Calculated properties

According to ωB97M-V/C-PCM//B3LYP-D4, Sn–O bond cleavage in Sn(OH)F2-OSn(OH)3 (a cluster model of SnO2) by H3PO4 in aqueous solution (plus 3 explicit H2O, etchant conc. 1 M, route beginning with attachment of the incoming group to the metal) (remark: this method missed its lab check; rough, as its top isn't a saddle; the metal has fewer neighbors than in many solids, so may react far more easily than its film; the metal may hold too few waters; ωB97M-V's barriers on metals are below measured ones; forms with a further bridge, which can be much lower, were left out) has a largest free energy barrier at 25 °C measured from the reactants or any preceding minimum of 51.8 kJ mol⁻¹ and a log10 of the Eyring rate constant per bond (s⁻¹) at 25 °C and 1 M etchant of 3.7.
According to ωB97M-V/SMD//B3LYP-D4, the aqueous cleavage of the In-N bond of [In(OH)3-NH2]⁻ (a cluster model of InN in an alkali) by HF2⁻ (3 further explicit waters, etchant at 1 mol/L, an alternative to the lowest path found, a path on which the metal first binds the new group) (remark: this method missed its lab check; continuum solvation is poor at so high a charge; the metal has fewer neighbors than in many solids, so may react far more easily than its film; the metal may hold too few waters; ωB97M-V's barriers on metals are below measured ones) has a largest free energy barrier at 25 °C measured from the reactants or any preceding minimum of 39.6 kJ mol⁻¹.
According to r2SCAN-D4/SMD//B3LYP-D4, Ti–N bond breaking by acid (H3O⁺) hydrolysis at an oxidized titanium nitride surface in water (cluster model: TiF3-NH2) (3 additional explicit water molecules, 1 M etchant, hydrolysis) (remark: this method missed its lab check; the metal has fewer neighbors than in many solids, so may react far more easily than its film; the metal may hold too few waters; ωB97M-V's barriers on metals are below measured ones) has a largest free energy barrier at 25 °C measured from the reactants or any preceding minimum of 64.3 kJ mol⁻¹ and a log10 of the Eyring rate constant per bond (s⁻¹) at 25 °C and 1 M etchant of 1.5.
According to LC-ωPBE-D3(BJ)/SMD//B3LYP-D4, the aqueous cleavage of the Si-O bond of SiF3-OSi(OH)3 (a cluster model of SiO2) by OH⁻ (1 further explicit water, etchant at 1 mol/L, an alternative to the lowest path found, associative path) (remark: this method missed its lab check; with so few waters the barrier may be far off) has a largest free energy barrier at 25 °C measured from the reactants or any preceding minimum of 93.2 kJ mol⁻¹.